the gas-phase ion-pair formation e⁻ + Nb(iPr)Cl4 → Nb(iPr)Cl3⁺ + Cl⁻ + e⁻ by PBE0-D3(BJ)//ωB97X-D3(BJ) (remark: not checked against measurements) → thermochemical threshold energy at 0 K 6.70 eV
gas-phase dissociative electron attachment e⁻ + InMe(NEt2) → InMe + NEt2⁻ by CCSD(T)//ωB97X-D3(BJ) (remark: not checked against measurements) → thermochemical threshold energy at 0 K 0.36 eV
gas-phase dissociative electron attachment e⁻ + AlMe3(thf) → AlMe2(thf)⁻ (as loosely held pieces) + CH3, thf: tetrahydrofuran by CCSD(T)//ωB97X-D3(BJ) (remark: not checked against measurements) → thermochemical threshold energy at 0 K 3.30 eV
gas-phase dissociative ionization e⁻ + TeCl(NEt2) → TeCl⁺ + NEt2 + 2 e⁻ by ωB97M-V//ωB97X-D3(BJ) (remark: not checked against measurements) → thermochemical threshold energy at 0 K 10.79 eV
gas-phase dissociative electron attachment e⁻ + Hf(OMe)4(thf) → Hf(OMe)3(thf)⁻ (as loosely held pieces) + OCH3, thf: tetrahydrofuran by PBE0-D3(BJ)//ωB97X-D3(BJ) (remark: not checked against measurements) → thermochemical threshold energy at 0 K 4.77 eV
gas-phase dissociative ionization e⁻ + SePh2 → SePh⁺ + Ph + 2 e⁻ by B2GP-PLYP-D3(BJ)//ωB97X-D3(BJ) (remark: not checked against measurements) → thermochemical threshold energy at 0 K 11.36 eV
gas-phase dissociative ionization e⁻ + Co(vtms)(CO)(NO) → Co(vtms)(CO) + NO⁺ + 2 e⁻, vtms: vinyltrimethylsilane by ωB97M-V//ωB97X-D3(BJ) (remark: not checked against measurements; spin-contaminated) → thermochemical threshold energy at 0 K 11.07 eV
gas-phase dissociative electron attachment e⁻ + BMe2(Me-amd) → BMe2 + Me-amd⁻, Me-amd: N,N'-dimethylacetamidinato by ωB97M-V//ωB97X-D3(BJ) (remark: not checked against measurements) → thermochemical threshold energy at 0 K 3.47 eV
the gas-phase dissociative ionization e⁻ + PtCl2(tmeda) → PtCl2⁺ + tmeda + 2 e⁻, tmeda: tetramethylethylenediamine by r²SCAN-D4//ωB97X-D3(BJ) (remark: not checked against measurements) → thermochemical threshold energy at 0 K 13.54 eV
gas-phase ion-pair formation e⁻ + Hdmae → NMe2⁺ (rearranged) + CH2CH2OH⁻ + e⁻, parent molecule: 2-dimethylaminoethanol by ωB97M-V//ωB97X-D3(BJ) (remark: not checked against measurements) → thermochemical threshold energy at 0 K 8.51 eV
the gas-phase dissociative electron attachment e⁻ + GaF3(OMe2) → GaF2(OMe2) + F⁻ by CCSD(T)//ωB97X-D3(BJ) (remark: not checked against measurements) → thermochemical threshold energy at 0 K 2.38 eV
gas-phase dissociative ionization e⁻ + V(NtBu)I3 → V(NtBu)I2 + I⁺ + 2 e⁻ by r²SCAN-D4//ωB97X-D3(BJ) (remark: not checked against measurements; the double hybrid and the other functionals disagree; includes a large, rough spin-orbit shift) → thermochemical threshold energy at 0 K 12.86 eV
gas-phase dissociative electron attachment e⁻ + SbH(tBu)2 → Sb(tBu)2 + H⁻ by r²SCAN-D4//ωB97X-D3(BJ) (remark: not checked against measurements) → thermochemical threshold energy at 0 K 2.08 eV
the gas-phase dissociative ionization e⁻ + WO2(NEt2)2 → WO2(NEt2)⁺ (rearranged) + NEt2 + 2 e⁻ by PBE0-D3(BJ)//ωB97X-D3(BJ) (remark: not checked against measurements) → thermochemical threshold energy at 0 K 11.65 eV
gas-phase dissociative ionization e⁻ + AsMe2(OtBu) → AsMe2⁺ + OtBu + 2 e⁻ by CCSD(T)//ωB97X-D3(BJ) (remark: not checked against measurements) → thermochemical threshold energy at 0 K 11.10 eV
gas-phase dipolar dissociation TeH(NiPr2) + e⁻ → TeH⁻ + NiPr2⁺ (rearranged) + e⁻ by PBE0-D3(BJ)//ωB97X-D3(BJ) (remark: not checked against measurements) → thermochemical threshold energy at 0 K 4.22 eV